DFT results

With WC, we obtain for Pd2AuAl3 [P4/mmm] a mean density of states in a window of roughly ±0.2 eV centred on EF of 0.259 states/eV per atom.